Computed values

## SrAl2Ge2O8 [P-3]
GW (G0W0@r2SCAN) results
calculated widest band gap in the vicinity of the Fermi level: 6.717 eV
calculated occupied-unoccupied gap: 6.717 eV

## K5AuBi2 [R-3m], rubidium-on-potassium substitution (next to 6 Bi and 8 K), 1 in 20
r2SCANh results
calculated widest band gap in the vicinity of the Fermi level: 1.143 eV
calculated occupied-unoccupied gap: 1.143 eV